Calculated properties

We ran r2SCAN+rVV10 on CuRuO<sub>5</sub> (P2<sub>1</sub>/c, No. 14) and found that its net spin moment is 0.00 Bohr magnetons per atom.
We ran r2SCAN+rVV10 on Mg4(BH4)(BO3)2F (P2) and found that its net spin moment is 0.00 Bohr magnetons per atom.
We ran r²SCAN on YMo<sub>2</sub>N<sub>3</sub> (P-3, No. 147) and found that its net spin moment is 0.00 Bohr magnetons per atom.
We ran r²SCAN on Fe<sub>4</sub>Rh<sub>2</sub>O<sub>9</sub> (P-3c1, No. 165) and found that its net spin moment is 0.00 Bohr magnetons per atom.
We ran r²SCAN on CoNi<sub>6</sub>Pd (Fm-3m, No. 225) and found that its net spin moment is 0.83 Bohr magnetons per atom.
We ran r2SCAN+rVV10 on Zn<sub>2</sub>TiTe<sub>4</sub> (P3, No. 143) (remark: the magnetic order is undecided) and found that its net spin moment is 0.00 Bohr magnetons per atom.
We ran r²SCAN on Nb2Mn2Al (C2/m) and found that its net spin moment is 0.00 Bohr magnetons per atom.
When Cu<sub>3</sub>Ga<sub>3</sub>Al<sub>2</sub>P<sub>2</sub>Se<sub>6</sub> (I-43m, No. 217) is calculated with r2SCAN+rVV10, the net spin moment is 0.00 Bohr magnetons per atom.
When Cu2RuO3 (R-3m) is calculated with r²SCAN, the net spin moment is 0.33 Bohr magnetons per atom.
When PtTe (P4<sub>2</sub>/mmc, No. 131) is calculated with r²SCAN, the net spin moment is 0.00 Bohr magnetons per atom.
When Zn<sub>2</sub>O(CN<sub>2</sub>) (P3m1, No. 156) is calculated with r2SCAN+rVV10, the net spin moment is 0.00 Bohr magnetons per atom.
When ordered NiSe<sub>0.5</sub>S<sub>0.5</sub> (Pmma, No. 51) is calculated with r2SCAN+rVV10, the net spin moment is 0.00 Bohr magnetons per atom.
When LiFeSe2 (Cm) is calculated with r2SCAN+rVV10, the net spin moment is 0.00 Bohr magnetons per atom.
We ran r2SCAN+U on Ni2V2O7 (C2/c) and found that its net spin moment is 0.00 Bohr magnetons per atom.
We ran r²SCAN on MnFeCo (P-3m1, No. 164) and found that its net spin moment is 0.00 Bohr magnetons per atom.
When TaV4N5 (P-6m2) is calculated with r²SCAN, the net spin moment is 0.00 Bohr magnetons per atom.